First-principles data

Within r²SCAN, Ru2ZnB2 (ruthenium zinc boride) (space group #65) is found to have a net magnetic moment of 0.00 μB/atom.

Within r²SCAN, Pb2ThGe2O8 (space group P3) is found to have a net magnetic moment of 0.00 μB/atom.

Within r2SCAN+U, BaSrNiWO6 (space group F-43m) is found to have a net magnetic moment of 0.00 μB/atom.

Within r²SCAN, hexagonal LiVO$_{2}$ (space group P6$_{3}$/mmc, No. 194) is found to have a net magnetic moment of 0.00 μB/atom.

Within r²SCAN, CaFe2O4-type NaCr$_{2}$O$_{4}$ is found to have a net magnetic moment of 0.71 μB/atom.

Within PBE, WSe2 (space group Pnma) is found to have a net magnetic moment of 0.00 μB/atom.

Within r2SCAN+rVV10, orthorhombic strontium diiodide (space group Pca2$_{1}$, No. 29) is found to have a net magnetic moment of 0.00 μB/atom.

monoclinic Tl$_{4}$WO$_{5}$ (space group P2$_{1}$, No. 4) was studied in r²SCAN, where its net magnetic moment equals 0.00 μB/atom.

Within r2SCAN+rVV10, RbAuBr3Cl (space group P-1) is found to have a net magnetic moment of 0.00 μB/atom.

NH4SiBr3 (space group R3m) was studied in r2SCAN+D4, where its net magnetic moment equals 0.00 μB/atom.

cubic Ti$_{3}$Ni$_{3}$Sb$_{4}$ (space group I$\bar{4}$3d, No. 220) was studied in r2SCAN+rVV10, where its net magnetic moment equals 0.00 μB/atom.

Within r2SCAN+D4, tetragonal GeSiF$_{8}$ (space group P$\bar{4}$2$_{1}$m, No. 113) is found to have a net magnetic moment of 0.00 μB/atom.

Within BEEF-vdW, Mg3As2 (space group P-4m2) is found to have a net magnetic moment of 0.00 μB/atom.

spinel iron(II) orthogermanate was studied in PBE, where its net magnetic moment equals 1.14 μB/atom.

Within r2SCAN+U, cubic CuGaCr$_{4}$O$_{8}$ (space group F$\bar{4}$3m, No. 216) is found to have a net magnetic moment of 0.00 μB/atom.

trigonal Ti$_{3}$Ta$_{6}$C$_{7}$Br$_{2}$ (space group P3m1, No. 156) was studied in r²SCAN, where its net magnetic moment equals 0.00 μB/atom.

cubic K$_{3}$CrF$_{6}$ (space group Fm$\bar{3}$m, No. 225) was studied in r2SCAN+U, where its net magnetic moment equals 0.30 μB/atom.

Within PBE, tetragonal ScCu$_{2}$Si$_{2}$ (space group I4/mmm, No. 139) is found to have a net magnetic moment of 0.00 μB/atom.

orthorhombic Fe$_{3}$VO$_{6}$ (space group Pna2$_{1}$, No. 33) was studied in r2SCAN+U, where its net magnetic moment equals 0.00 μB/atom.

Within r²SCAN, orthorhombic MgRhSi (space group Pnma, No. 62) is found to have a net magnetic moment of 0.00 μB/atom.

rhombohedral Nb$_{7}$O$_{12}$ (space group R$\bar{3}$, No. 148) was studied in r²SCAN, where its net magnetic moment equals 0.05 μB/atom.

monoclinic RbPb$_{3}$O$_{6}$ (space group C2/m, No. 12) was studied in r²SCAN, where its net magnetic moment equals 0.00 μB/atom.

tetragonal KMn$_{2}$Sb$_{2}$ (space group I4/mmm, No. 139) was studied in r²SCAN, where its net magnetic moment equals 0.00 μB/atom.

NaBa2MnH6 (space group Fm-3m) was studied in PBE, where its net magnetic moment equals 0.00 μB/atom.

CeNiBN (space group P4/nmm) was studied in r²SCAN (remark: the magnetic order is undecided), where its net magnetic moment equals 0.00 μB/atom.

Within r²SCAN, hexagonal Ni$_{2}$SbTe$_{2}$ (space group P6$_{3}$/mmc, No. 194) is found to have a net magnetic moment of 0.00 μB/atom.

CeMgF6 (space group Fm-3m) was studied in PBEsol, where its net magnetic moment equals 0.00 μB/atom.

Within r2SCAN+rVV10, tetragonal CsCrBr$_{2}$Cl (space group P4/mmm, No. 123) is found to have a net magnetic moment of 0.80 μB/atom.

orthorhombic LaCrSe$_{3}$ (space group Pnma, No. 62) was studied in PBE, where its net magnetic moment equals 0.00 μB/atom.

hexagonal Ba$_{2}$Ca$_{3}$AuSb$_{3}$ (space group P6$_{3}$cm, No. 185) was studied in r²SCAN, where its net magnetic moment equals 0.00 μB/atom.

Within PBE, rhombohedral SrGe(BO$_{3}$)$_{2}$ (space group R$\bar{3}$, No. 148) is found to have a net magnetic moment of 0.00 μB/atom.

δ-lithium aluminium oxide was studied in r2SCAN0, where its net magnetic moment equals 0.00 μB/atom.